compound, space group, system, method, remark, result, experiment
AlGaNAs, Pmm2, "Pmm2-ordered, unlike-pair fraction 44%", HSEsol, -, density of states within about 0.4 eV of the Fermi level 0.065 states/eV per atom, -
Au2InBi2, P63/mmc, -, LAK, -, density of states within about 0.2 eV of the Fermi level 0.342 states/eV per atom, -
NaRhSe2, R-3m, -, r2SCAN, -, formation energy -0.84 eV/atom, -
RuCo4Ni5, P3m1, -, r2SCAN, -, formation energy 0.08 eV/atom, -
Pd7AuAl8, Cm, -, r2SCAN, -, density of states within about 0.4 eV of the Fermi level 0.355 states/eV per atom, -
CaPt3B, P4mm, -, PET-OMat-S (machine-learned potential), -, volume 16.1 Å³/atom, -
Hf4VSSe9, P3m1, on the lattice of Hf4ZrSSe9, r2SCAN+D3(BJ), -, net magnetic moment 0.07 μB/atom, -
Al4MnPd5, P4/mmm, -, PBEsol, not the ground state, formation energy -0.75 eV/atom, -
Li2CaMgBr6, R3, -, PBEsol, -, volume 25.3 Å³/atom, -
MoNbS4, Pmmn, -, LDA, -, volume 17.5 Å³/atom, -
RuPt2Ni2Si5, P4mm, -, RPA@r2SCAN, doubtful: it includes the strain energy of another functional's geometry, formation energy -0.18 eV/atom, -
VS, F-43m, -, optPBE-vdW, doubtful: it includes the strain energy of another functional's geometry, formation energy -0.72 eV/atom, VS (phase not stated): formation enthalpy -188 kJ/mol (298 K)